rVV10 predicts that an As-for-Te substitution (AsTe) in ordered PtSe1.5Te0.5 (space group P2/m) (1 out of 4) has a substitution energy of 0.13 eV.
r²SCAN-L gives a Cu-for-Mn substitution (CuMn) in MnFeSi2 (manganese iron silicide) (space group Fm-3m) (1 out of 8) (remark: doubtful: it includes the strain energy of another functional's geometry) a substitution energy of 0.90 eV.
r2SCAN gives a Cu-for-Rh substitution (CuRh) in intermetallic Ir3Rh2 (space group I4/mmm) (1 out of 10) a substitution energy of 0.47 eV.
PET-OMat-S (machine-learned potential) gives Au substituting for Ni in Rb2Co2NiS4 (space group Fmmm) (1 in 4) a substitution energy of 1.20 eV.
r²SCAN+SOC gives an I-for-Br substitution (IBr) (site 2 of 2) in CaHBr2 (space group P-1) (1 out of 16) (remark: doubtful: it includes the strain energy of another functional's geometry) a substitution energy of 0.65 eV.
MACE-MPA-0 (machine-learned potential) predicts that an Ag-for-Pd substitution (AgPd) in ScPdNiSi3 (scandium palladium nickel silicide) (space group C2/m) (1 out of 8) has a substitution energy of 1.49 eV.
r²SCAN+D3(BJ)-ATM gives C substituting for N in H6AsNO4 (space group I-42d) (1 in 4) (remark: doubtful: the cell's symmetry or starting geometry may have kept it from a lower structure) a substitution energy of 4.47 eV.
PBEsol+D3(BJ) predicts that a Pb-for-Li substitution (PbLi) in intermetallic MgLi3 (space group Pm-3m) (1 out of 24) (remark: doubtful: it includes the strain energy of another functional's geometry) has a substitution energy of -1.18 eV.
BEEF-vdW predicts that a Ta-for-Zr substitution (TaZr) (14-fold site) in κ-Zr9Mo4O3 (1 out of 18) has a substitution energy of 0.74 eV.
OFR2 gives a C-for-N substitution (CN) in Ti3GaN2 (titanium gallium nitride) (space group P63/mmc) (1 out of 16) (remark: doubtful: it includes the strain energy of another functional's geometry) a substitution energy of 1.63 eV.
rVV10 gives a Zn-for-Cu substitution (ZnCu) in YCu3Se3 (yttrium copper selenide) (space group R-3) (1 out of 12) (remark: doubtful: it includes the strain energy of another functional's geometry) a substitution energy of 0.91 eV.
HSE06 predicts that a S-for-Ga substitution (SGa) in digallium pentatelluride (Ga2Te5) (space group I4/m) (1 out of 8) (remark: doubtful: it includes the strain energy of another functional's geometry) has a substitution energy of 2.88 eV.
HSE06 predicts that a Te-for-Mg substitution (TeMg) in geikielite (magnesium titanate) (1 out of 8) (remark: doubtful: it includes the strain energy of another functional's geometry) has a substitution energy of 9.14 eV.
GAM predicts that a S-for-P substitution (SP) in aluminum phosphide (AlP) (space group P42/mnm) (1 out of 32) (remark: doubtful) has a substitution energy of 0.56 eV.
MS0 predicts that a Pt-for-Cu substitution (PtCu) in La2CoCuC (lanthanum cobalt copper carbide) (space group P4/mmm) (1 out of 6) (remark: doubtful: it includes the strain energy of another functional's geometry) has a substitution energy of -1.69 eV.
PBEsol predicts that a Sc-for-Mn substitution (ScMn) in manganese aluminum (MnAl) (space group P4/mmm) (1 out of 16) has a substitution energy of 0.64 eV.
r2SCAN predicts that V substituting for Y in YB6 (space group Pm-3m) (1 in 8) has a substitution energy of 3.59 eV.
r2SCAN predicts that a Cu-for-Al substitution (CuAl) (site 2 of 2) in rhombohedral aluminum carbide (1 out of 16) has a substitution energy of 3.27 eV.
rev-vdW-DF2 predicts that Si substituting for Ga in Zr3Ru4Ga (space group R-3m) (1 in 4) (remark: doubtful: it includes the strain energy of another functional's geometry) has a substitution energy of -0.25 eV.
r²SCAN+rVV10 predicts that an Au-for-Co substitution (AuCo) in Ti2Mn2IrCoGe2 (space group P-4m2) (1 out of 4) (remark: doubtful: it includes the strain energy of another functional's geometry) has a substitution energy of 2.40 eV.
r²SCAN+D3(BJ) gives a Cu-for-Hg substitution (CuHg) in HgAt2 (space group P42/nmc) (1 out of 8) a substitution energy of 0.99 eV.
r²SCAN+D3(BJ) predicts that an As-for-Se substitution (AsSe) (site 3 of 4) in ordered Hf0.75Ti0.25Se2 (space group P-3m1) (1 out of 24) has a substitution energy of 1.78 eV.
PBEsol predicts that a P-for-S substitution (PS) (next to 2 Cr and 1 Sb) in chromium antimony trisulfide (CrSbS3) (space group Pnma) (1 out of 24) has a substitution energy of 1.41 eV.
r²SCAN+rVV10 predicts that an Au-for-Nb substitution (AuNb) in C15 NbCr2 (1 out of 8) has a substitution energy of 0.65 eV.